DFT results

1. Bi₂CoSnO₆ (#4): r2SCAN+U+rVV10 D_calc 8.90 g/cm^3, decomposition energy (negative if stable) 43 meV atom⁻¹
2. AgCu₂AsS₄(230) surface (#31): r2SCAN meta-GGA surface energy per unit area 0.29 J m-2